DFT results

| Formula | System | Functional | Remark | Result |
|---|---|---|---|---|
| Al in the Σ19 (331)[1$\bar{1}$0] symmetrical tilt grain boundary of fcc Cu | 0.9 solute atoms per nm² | RPBE | the same calculation in r2SCAN missed its lab check | strongest-binding-site segregation energy, relative to the most stable site in bulk Cu (negative if bound) -0.06 eV |
| Co diffusion along the coincidence interface of Cu(111) with two sheets of graphene | matched at 12:13 surface cells, rotated by 16.1°, graphene strained by -1.5% and -1.5% | RPBE+D4 | the same calculation in r2SCAN missed its lab check; an idealized interface; its electronic state is unsure; its dispersion energy is unsure | energy of the segregated solute minus that at its most stable site in bulk Cu 0.04 eV |
| Al diffusion along the coincidence interface of Cu(111) with Ta-terminated trigonal Ta2N(0001) | matched at 13:9 surface cells, rotated by 13.9°, Ta2N strained by -1.2% and -1.2% | DFT-r2SCAN | this method missed its lab check; an idealized interface | energy of the segregated solute minus that at its most stable site in bulk Cu -0.11 eV |
| Mn diffusion along the coincidence interface of Cu(111) with β-Si3N4(0001) | matched at 9:1 surface cells, rotated by 0°, Si3N4 strained by -0.3% and -0.3% | DFT-PBEsol | the same calculation in r2SCAN missed its lab check; an idealized interface | energy of the segregated solute minus that at its most stable site in bulk Cu -0.43 eV |
| Ga diffusing along the Cu(111)/TiN(111) CSL interface (N termination) | matched at 4:3 surface cells, rotated by 30°, TiN strained by -2.4% and -2.4% | RPBE | the same calculation in r2SCAN missed its lab check; an idealized interface | energy of the segregated solute minus that at its most stable site in bulk Cu 0.00 eV |
| Zr diffusion along the coincidence interface of Cu(111) with N-terminated WC-type TaN(0001) | matched at 4:3 surface cells, rotated by 30°, TaN strained by -0.6% and -0.6% | RPBE | the same calculation in r2SCAN missed its lab check; an idealized interface | energy of the segregated solute minus that at its most stable site in bulk Cu -3.18 eV |
| Cl diffusion along the coincidence interface of Cu(111) with Al-terminated wurtzite AlN(0001) | matched at 13:9 surface cells, rotated by 13.9°, AlN strained by -2.2% and -2.2% | DFT-PBEsol | the same calculation in r2SCAN missed its lab check; an idealized interface | energy of the segregated solute minus that at its most stable site in bulk Cu -1.59 eV |
| F diffusion along the Cu(111)/Ru(0001) coincidence interface | matched at 13:12 surface cells, rotated by 16.1°, Ru strained by -2.7% and -2.7% | RPBE | the same calculation in r2SCAN missed its lab check; an idealized interface | energy of the segregated solute minus that at its most stable site in bulk Cu -0.38 eV |